When ScPtAgIn(110) (F-43m) (slab thickness = 4.7 Å) is calculated with r2SCAN meta-GGA, the mean nearest-neighbour (NN) spacing is 2.719 angstrom, the film thickness t from the outermost nuclear positions is 2.977 angstrom and the shortest interatomic distance is 2.592 angstrom.
When the (11-20) surface plane of manganese monoselenide (MnSe) (P6_3/mmc) (slab thickness = 7.5 Å) is calculated with DFT (PBEsol) (remark: not the ground state), the mean nearest-neighbour (NN) spacing is 2.518 angstrom, the film thickness t from the outermost nuclear positions is 6.005 angstrom and the shortest interatomic distance is 2.493 angstrom.
We ran r2SCAN meta-GGA on Hf2C(110) (Fd-3m) (slab thickness = 8.1 Å) and found that its mean nearest-neighbour (NN) spacing is 2.195 angstrom, its film thickness t from the outermost nuclear positions is 6.388 angstrom and its shortest interatomic distance is 2.147 angstrom.
When Ti6C2O(001) (P4_2/mnm) (slab thickness = 4.6 Å) is calculated with r2SCAN meta-GGA, the mean nearest-neighbour (NN) spacing is 1.990 angstrom, the film thickness t from the outermost nuclear positions is 3.183 angstrom and the shortest interatomic distance is 1.935 angstrom.
When Nb2Co2GaSb(110) (I-42d) (slab thickness = 8.2 Å) is calculated with r2SCAN meta-GGA, the mean nearest-neighbour (NN) spacing is 2.410 angstrom, the film thickness t from the outermost nuclear positions is 6.781 angstrom and the shortest interatomic distance is 2.352 angstrom.
When AlB2-type yttrium diboride(10-11) (slab thickness = 15.9 Å) is calculated with r2SCAN meta-GGA, the mean nearest-neighbour (NN) spacing is 2.119 angstrom, the film thickness t from the outermost nuclear positions is 13.98 angstrom and the shortest interatomic distance is 1.802 angstrom.
We ran HSE06 hybrid DFT on the (100) surface of Cs2UO4 (I4/mmm) (6.5 Å film) and found that its mean nearest-neighbour (NN) spacing is 2.280 angstrom, its film thickness t from the outermost nuclear positions is 4.464 angstrom and its shortest interatomic distance is 1.833 angstrom.
We ran r2SCAN meta-GGA on the (010) surface of HfGeN2O (Cc) (12.3 Å film) and found that its mean nearest-neighbour (NN) spacing is 1.816 angstrom, its film thickness t from the outermost nuclear positions is 11.79 angstrom and its shortest interatomic distance is 1.726 angstrom.
We ran DFT (PBEsol) on the (100) surface of InGaSSe (Pmn21) (7.7 Å film) and found that its mean nearest-neighbour (NN) spacing is 2.410 angstrom, its film thickness t from the outermost nuclear positions is 6.460 angstrom and its shortest interatomic distance is 2.288 angstrom.
We ran r2SCAN meta-GGA on Hf2AsP(11-20) (R3m) (slab thickness = 10.9 Å) and found that its mean nearest-neighbour (NN) spacing is 2.541 angstrom, its film thickness t from the outermost nuclear positions is 9.560 angstrom and its shortest interatomic distance is 2.421 angstrom.
When TiNiAl2(110) (P4/mmm) (slab thickness = 6.0 Å) is calculated with DFT (PBEsol), the mean nearest-neighbour (NN) spacing is 2.511 angstrom, the film thickness t from the outermost nuclear positions is 4.090 angstrom and the shortest interatomic distance is 2.386 angstrom.
We ran r2SCAN meta-GGA on YbNi4P2(001) (P4_2/mnm) (slab thickness = 5.3 Å) and found that its mean nearest-neighbour (NN) spacing is 2.290 angstrom, its film thickness t from the outermost nuclear positions is 3.939 angstrom and its shortest interatomic distance is 2.192 angstrom.
When the (001) surface plane of ferrous dititanate (FeTi2O5) (Cmcm) (slab thickness = 20.0 Å) is calculated with HSE06 hybrid DFT, the mean nearest-neighbour (NN) spacing is 1.858 angstrom, the film thickness t from the outermost nuclear positions is 19.18 angstrom and the shortest interatomic distance is 1.677 angstrom.
When YCuAs2(100) (I4/mmm) (slab thickness = 3.9 Å) is calculated with r2SCAN meta-GGA, the mean nearest-neighbour (NN) spacing is 2.550 angstrom, the film thickness t from the outermost nuclear positions is 4.804 angstrom and the shortest interatomic distance is 2.424 angstrom.
When Ti2Ni2AlBi(110) (I-42d) (slab thickness = 10.3 Å) is calculated with DFT (PBEsol), the mean nearest-neighbour (NN) spacing is 2.413 angstrom, the film thickness t from the outermost nuclear positions is 8.984 angstrom and the shortest interatomic distance is 2.339 angstrom.
We ran r2SCAN meta-GGA on the (0001) surface of Ag3Te (P63/mmc) (9.5 Å film) and found that its mean nearest-neighbour (NN) spacing is 2.891 angstrom, its film thickness t from the outermost nuclear positions is 7.039 angstrom and its shortest interatomic distance is 2.832 angstrom.
We ran r2SCAN meta-GGA on Sr2GaSbP(010) (P2_1/m) (slab thickness = 4.4 Å) and found that its mean nearest-neighbour (NN) spacing is 2.624 angstrom, its film thickness t from the outermost nuclear positions is 2.682 angstrom and its shortest interatomic distance is 2.246 angstrom.
We ran DFT (PBEsol) on Cu2Sb-type manganese aluminum germanide(100) (slab thickness = 7.7 Å) and found that its mean nearest-neighbour (NN) spacing is 2.477 angstrom, its film thickness t from the outermost nuclear positions is 6.083 angstrom and its shortest interatomic distance is 2.439 angstrom.
When Cs2Tl3Cl5(100) (C2/m) (slab thickness = 13.3 Å) is calculated with HSE06 hybrid DFT, the mean nearest-neighbour (NN) spacing is 3.120 angstrom, the film thickness t from the outermost nuclear positions is 12.04 angstrom and the shortest interatomic distance is 2.929 angstrom.
When the (11-20) surface plane of dititanium nitride (Ti2N) (P-31m) (slab thickness = 10.2 Å) is calculated with r2SCAN meta-GGA, the mean nearest-neighbour (NN) spacing is 2.036 angstrom, the film thickness t from the outermost nuclear positions is 9.046 angstrom and the shortest interatomic distance is 1.932 angstrom.
We ran r2SCAN meta-GGA on La2PdGa(110) (P4/mmm) (slab thickness = 5.1 Å) and found that its mean nearest-neighbour (NN) spacing is 2.887 angstrom, its film thickness t from the outermost nuclear positions is 2.830 angstrom and its shortest interatomic distance is 2.824 angstrom.
When Fe5Co4Ge(100) (C2/m) (slab thickness = 5.7 Å) is calculated with r2SCAN meta-GGA, the mean nearest-neighbour (NN) spacing is 2.387 angstrom, the film thickness t from the outermost nuclear positions is 4.514 angstrom and the shortest interatomic distance is 2.363 angstrom.
When a (101)-oriented slab of Nb5Ga3 (roughly 11 Å in thickness, outermost Nb sites occupied by W) is calculated with DFT (PBEsol), the mean nearest-neighbour (NN) spacing is 2.625 angstrom, the z_max − z_min of the atomic positions is 9.681 angstrom and the nearest-neighbour distance from a substitution site to the rest of the slab is 2.561 angstrom.
We ran r2SCAN meta-GGA on the (010) surface of WMo2Ge6 (Immm) (8.2 Å film) and found that its mean nearest-neighbour (NN) spacing is 2.648 angstrom, its film thickness t from the outermost nuclear positions is 6.731 angstrom and its shortest interatomic distance is 2.623 angstrom.